Computed values

- Pb3SeTe2 in P-3m1: PBE a 4.552 Å, c lattice constant 11.15 Å, ρ 7.935 g/cm³, mean nearest-neighbour (NN) spacing 3.197 Å, minimum nearest-neighbour distance 3.132 Å
- Al2B2PSb3 in Fmm2: PBEsol volume per atom 21.1 Å^3/atom
- Al3As2P in Imm2, neutral As vacancy, 30-atom cell, chemical potentials of the pure elements: r2SCAN+rVV10 (remark: doubtful: it includes the strain energy of another functional's geometry) formation energy 4.75 eV
- W2MoS6 in Cm, sheet, 1 layer: HSE06@PBE calculated minimum direct band gap 2.449 eV
- Pb3S2Se in Immm, (010) surface, 12.0 Å film: r2SCAN+rVV10 ionization energy 4.62 eV
- HfMoSe3Te in P3m1, V substituting for Mo, 1 in 4: vdW-DF DOS within ~0.4 eV of EF 0.536 states/eV per atom
- IrNiRuSi6 in Imm2, (100) slab, 5.8 Å thick: PBEsol DOS within ~0.2 eV of EF 0.313 states/eV per atom
- Cu2S, slab model of the (001) surface, approximately 8 Å thick, with Li on the outermost Cu sites: HSE06 calculated minimum direct band gap 1.588 eV
- double perovskite Ba2CaIrO6: PBE (remark: not the ground state; doubtful) DOS within ~0.4 eV of EF 0.327 states/eV per atom, maximum local spin moment 1.443 μB
- AlInNSb in R3m: r2SCAN (remark: doubtful) DOS within ~0.4 eV of EF 0.199 states/eV per atom
- O2Ti in P6222, (10-11) slab, 7.8 Å thick: HSEsol conduction band minimum below the vacuum level 4.02 eV; vs lab value: O2Ti (phase not stated): electron affinity = 4 eV
- K2O2Pd in Immm: LDA volume per atom 16.0 Å^3/atom